Crystal & Case & Theory & Remark & Guest harm. vib. freq. (13th highest, glass fixed) [cm^-1] & Guest harm. vib. freq. (14th highest, glass fixed) [cm^-1] \\
\hline
normal-density amorphous SiO2 generated by bond switching & one CH4 molecule, TS geometry at one supercell's bottleneck, ringed by 8 Si and 8 O atoms and centred 2.13 Å from the nearest atom of the empty host, with a closest H–O contact of 2.18 Å & r2SCAN+rVV10 & the glass is a bond-switching model & 330 & 210 \\